Task: estimate the PBE+D3(BJ) result for SnO (Pmn2_1, #31).
Answer: energy relative to the Cmc21 structure -37.58 meV/atom

Q: What does r2SCAN meta-GGA give for TiTaO4 (I4_1md, #109) (remark: doubtful: it includes the strain energy of another functional's geometry)?
A: The energy relative to the Cmc21 structure is -174.0 meV/atom.